First-principles data

Crystal	System	Theory	Remark	Result
clean (111) surface of palladium	C atom (bonded to H, N and C, and to Pd of the surface; one of 2 alike) of intact adsorbed pyridine, coverage 0.95 per nm²	PBEsol ΔSCF on r²SCAN+rVV10 geometries	not checked against measurements	core-level C 1s binding-energy shift (relative to C bonded to H, N and C in gaseous pyridine, after adding the adsorbate-free surface's work function) -1.13 eV
clean (111) surface of aluminum	C atom (bonded to 3 H and N; C-N 1.45 Å; one of 4 alike) of intact adsorbed Sn(NMe2)4, coverage 0.91 per nm²	PBEsol ΔSCF on r²SCAN+rVV10 geometries	not checked against measurements; partly dissociated, with a bond stretched by over 18%; at best metastable, as a reacted form is lower; the hole is probably overscreened in this small cell; a charge-transfer final state, so the main line may lie higher	work-function-corrected C 1s binding energy shift (adsorbate-free surface Φ added) from C bonded to 3 H and N in tetrakis(dimethylamido)tin(IV) vapour -1.13 eV
F-terminated monoclinic HfO2(001) (7.6 bridging F/nm²)	C atom (in C4F5; bonded to 2 C, and to O of the surface) of reacted hexafluorobutadiene (split into C4F5 (on Hf and O) and F (on Hf)), coverage 0.95 per nm²	PBEsol ΔSCF on r²SCAN+rVV10 geometries	not checked against measurements; one of several forms of this termination; the surface is metastable, as it has a lower form; other products may be lower	C 1s core-level shift (CLS) vs. C bonded to 2 C and F in gas-phase C4F6 -1.43 eV
clean GaAs(110) surface	C atom (bonded to H, 2 C and Hf; one of 5 alike) of intact adsorbed HfCp(NMe2)3, coverage 0.74 per nm²	r²SCAN ΔSCF on r²SCAN+rVV10 geometries	not checked against measurements	C 1s ΔBE relative to C bound to H, 2 C and Hf in gaseous CpHf[N(CH3)2]3 -0.02 eV; initial-state part of the C 1s shift (relative to C bonded to H, 2 C and Hf in gaseous HfCp(NMe2)3) 1.19 eV; final-state (screening) contribution to the C 1s core-level binding-energy shift relative to C bonded to H, 2 C and Hf in gaseous HfCp(NMe2)3 -1.21 eV
clean (110) surface of molybdenum	C atom (bonded to H and 2 C, and to Mo of the surface; C-C 1.48 to 1.50 Å, C-surface Mo 2.15 Å) of intact adsorbed Mo(C6H6)2, coverage 0.89 per nm²	r²SCAN ΔSCF on r²SCAN+rVV10 geometries	not checked against measurements; partly dissociated, with a bond stretched by over 18%	core-level C 1s binding-energy shift (relative to C bonded to H, 2 C and Mo in gaseous Mo(C6H6)2, after adding the adsorbate-free surface's work function) -1.77 eV; initial-state part of the C 1s shift (relative to C bonded to H, 2 C and Mo in gaseous Mo(C6H6)2, after adding the adsorbate-free surface's work function) 0.59 eV; final-state (screening) part of the C 1s shift (relative to C bonded to H, 2 C and Mo in gaseous Mo(C6H6)2, after adding the adsorbate-free surface's work function) -2.36 eV
hydroxylated monoclinic ZrO2(-111) surface (4.5 bridging OH/nm²)	C atom (bonded to 3 H and C; one of 6 alike) of intact adsorbed SiH2(NHtBu)2, coverage 0.75 per nm²	PBEsol ΔSCF on r²SCAN+rVV10 geometries	not checked against measurements; a bond of the surface opens	core-level C 1s binding-energy shift (relative to C bonded to 3 H and C in gaseous SiH2(NHtBu)2) -0.84 eV
low-cristobalite SiO2 (101) facet terminated by single silanols at 4.9/nm²	C atom (in C9H23HfN2O; bonded to 3 H and N; 3.0 Å above the adsorbate-free surface's top heavy atom) of the adsorbed product of the step O-Hf(NEtMe)3* + iPrOH → O-Hf(NEtMe)2(OiPr)* + HNEtMe (earlier: Hf(NEtMe)4 binds at O-H and loses NEtMe as HNEtMe), coverage 0.61 per nm²	r²SCAN ΔSCF on r²SCAN+rVV10 geometries	not checked against measurements; the product may have lower forms	carbon 1s core-electron binding-energy shift relative to C bonded to 3 H and N in gaseous Hf(NEtMe)4, averaged over 4 such atoms 0.22 eV; ground-state (initial-state) contribution to the C 1s binding-energy shift relative to C bonded to 3 H and N in gaseous Hf(NEtMe)4, averaged over 4 such atoms 0.64 eV; final-state (screening) contribution to the C 1s core-level shift relative to C bonded to 3 H and N in gaseous Hf(NEtMe)4, a mean over 4 such atoms -0.42 eV
SiO2 on the polar faces of 4H-SiC (model 4)	C atom (bonded to 1 C at 1.65 Å and 3 Si at 1.91 to 1.94 Å; 1.3 Å from the defect's centre; 1.3 Å into the 4H-SiC from the interface at the Si face (0001) of 4H-SiC) at a regular C-C bond with added O (charge 0; 0.5 Å into the 4H-SiC from the interface at the Si face (0001) of 4H-SiC) in a stack	r²SCAN ΔSCF on HSE06 geometries	atoms' shifts narrowly missed their lab check; one small model of the interface; a bond of the stack has broken; the named bond stays whole, and another breaks	C 1s binding energy minus its average over interior sites of the 4H-SiC without the defect 0.66 eV
hydroxylated α-Al2O3(0001) termination with 15.3 μ-OH/nm²	C atom (in CH3In; bonded to 3 H and In) of the adsorbed product of the step O-H* + O-InMe2* → (O)2InMe* + CH4 (earlier: InMe3 binds at O-H and loses Me as CH4), coverage 0.73 per nm²	HSE06 ΔSCF on r²SCAN+rVV10 geometries	not checked against measurements; the product may have lower forms	C 1s CLS (ref.: C bonded to 3 H and In in InMe3 gas) -0.77 eV
NH2/NH-terminated a-Si3N4 (4.3 NH2 nm⁻², 4.3 NH nm⁻²)	C atom (in a molecule with no bond to the surface; bonded to H and 2 C; one of 5 alike) of intact adsorbed aniline, coverage 0.86 per nm²	r²SCAN ΔSCF on r²SCAN+rVV10 geometries	not checked against measurements; one small patch, and a learned potential made the glass; the surface is metastable, as it has a lower form	C 1s core-level shift (CLS) vs. C bonded to H and 2 C in gas-phase aniline, averaged over 5 such atoms -1.33 eV; initial-state part of the C 1s shift (relative to C bonded to H and 2 C in gaseous aniline, a mean over 5 such atoms) -0.30 eV; final-state (screening) part of the C 1s shift (relative to C bonded to H and 2 C in gaseous aniline, a mean over 5 such atoms) -1.03 eV
hydroxyl-terminated wurtzite ZnO(0001) with bridging OH at a surface density of 5.6 nm⁻²	C atom (in C2H5O; bonded to 2 H, O and C) of the adsorbed product of the step OH* + EtOH → OEt* + H2O, coverage 0.92 per nm²	PBEsol ΔSCF on r²SCAN+rVV10 geometries	not checked against measurements; the slab has an unscreened polarization field; the product may have lower forms	core-level C 1s binding-energy shift relative to C bonded to 2 H, O and C in gaseous EtOH -2.51 eV
clean (111) surface of rhodium	C atom (in C6H14NSi; bonded to H, N and 2 C; one of 2 alike) of reacted SiH3(NiPr2) (split into C6H14NSi (on Rh) and 3 × H (on Rh)), coverage 1.01 per nm²	PBEsol ΔSCF on r²SCAN+rVV10 geometries	not checked against measurements; other products may be lower; the hole is probably overscreened in this small cell; a charge-transfer final state, so the main line may lie higher	core-level C 1s binding-energy shift (relative to C bonded to H, N and 2 C in gaseous SiH3(NiPr2), after adding the adsorbate-free surface's work function) -0.31 eV